Simulation summary

According to r²SCAN, a Zn-for-Fe substitution in iron indium selenide (FeIn$_2$Se$_4$) in I-42m, tetragonal (on 1 of 5 sublattice sites) has a substitution energy of -1.08 eV.
At the GGA-PBEsol level, Ag substituting for Cu (site 1 of 2) in RhCu3 in I4/mmm (1 in 24) shows a substitution energy of 0.52 eV.
According to r²SCAN, Nb substituting for Pt (11-fold site) in Pt2Ge in P31m (1 in 18) (remark: doubtful: it includes the strain energy of another functional's geometry) has a substitution energy of -0.01 eV.
According to GGA-PBEsol, Sb substituting for Ga in α-AgGaO2 in R-3m (1 in 7) (remark: doubtful: two programs disagree under PBEsol) has a substitution energy of 2.86 eV.
At the PET-OMat-S (machine-learned potential) level, a Sn-for-Cu substitution in cubic Cu$_3$N (on 1 of 24 sublattice sites) shows a substitution energy of 0.88 eV.
According to WC, an Au-for-Cu substitution (next to 2 Al, 8 Cu and 2 Ni) in intermetallic NiCu$_6$Al in P4/mmm, tetragonal (on 1 of 24 sublattice sites) (remark: doubtful: it includes the strain energy of another functional's geometry) has a substitution energy of 0.09 eV.
At the GGA-PBEsol level, As substituting for P in YNiP2 in I-4m2 (1 in 18) shows a substitution energy of 0.49 eV.
According to PET-OMat-S (machine-learned potential), a Cd-for-Ag substitution (site 13 of 17) in intermetallic Ag$_{17}$Cu$_3$ in P1, triclinic (on 1 of 34 sublattice sites) has a substitution energy of -0.26 eV.
At the HSE level, a Ga-for-Ge substitution (site 2 of 3) in Sn$_2$Ge$_3$Si$_7$ in Pm, monoclinic (on 1 of 6 sublattice sites) (remark: doubtful: it includes the strain energy of another functional's geometry) shows a substitution energy of 0.49 eV.
According to r2SCAN+rVV10, a Ni-for-Al substitution (8-fold site) in intermetallic Pd$_5$Al$_3$ in Pbam, orthorhombic (on 1 of 12 sublattice sites) has a substitution energy of 1.73 eV.
At the HSE level, a Pb-for-As substitution in La$_2$Ir$_4$AsP$_3$ in P-4m2, tetragonal (on 1 of 4 sublattice sites) (remark: doubtful: it includes the strain energy of another functional's geometry) shows a substitution energy of 3.34 eV.
According to HSE, an O-for-N substitution in Sc$_3$GeN$_2$ in P6$_3$/mmc, hexagonal (on 1 of 12 sublattice sites) (remark: doubtful) has a substitution energy of -2.09 eV.